Computed values

Compound, Space group, Case, Method, Remark, Result, observed
CdI2-type HfSe₂, -, at 4 GPa, vdW-DF-C09, -, atomic volume 22.5 Å³/atom, -
zinc-blende AlP, -, -1.6% biaxial strain in the (111) plane, WC, -, calculated minimum vertical band gap 3.042 eV, unstrained AlP (F-43m): smallest direct gap 3.62 eV
BiSb3Te6, R3m, -3% biaxial strain in the (0001) plane, CHGNet 0.3.0+D3(BJ) (machine-learned potential), -, atomic volume 31.7 Å³/atom, -
orthorhombic Zn₂CuO₃, Imm2, -, SevenNet-l3i5 (machine-learned potential), -, K0 124 GPa, -
MnGeO4, Cmmm, -, SevenNet-l3i5 (machine-learned potential), not the ground state, lowest q = 0 optical phonon frequency ν_opt (minus sign if imaginary) 135.2 cm-1, -
delafossite AlAuO₂, R3̄m, -, PBE+U, -, calculated band gap Eg 0.76 eV, -
1T-SnSe₂, P3̄m1, "+2% biaxial strain in the (0001) plane, other dimensions held", PBEsol+D3(BJ), -, strain energy Es 8.317 meV per atom; ⟨σ∥⟩ (tension positive) 2.704 GPa, -
MoW2S9, Cmmm, at 3 GPa, DFT-r2SCAN, -, atomic volume 26.6 Å³/atom, -
trigonal ordered Ga₀.₅Al₀.₅N, P3m1, +1.6% biaxial strain in the (0001) plane, DFT (LDA), -, atomic volume 11.0 Å³/atom, -
Co2CuAl, P3m1, -, DFT-PBE, -, lattice constant a 2.617 angstrom; c-axis lattice parameter 8.144 angstrom; density ρ 7.163 g/cm³; average nearest-neighbor distance ⟨dNN⟩ 2.489 angstrom, -
monoclinic ordered Sb₂S₀.₅Te₂.₅, Pm, -, PBE+D3(BJ), -, lattice constant a 7.280 angstrom; lattice constant b 4.209 angstrom; c-axis lattice parameter 10.17 angstrom; density ρ 6.339 g/cm³; average nearest-neighbor distance ⟨dNN⟩ 2.913 angstrom; β angle of the conventional unit cell 103.4 degrees, -
TiVCN, P4/mmm, -, AM05, -, DOS within ~0.2 eV of EF 0.521 states/eV per atom; average Fermi velocity 4.993 10⁵ m/s, -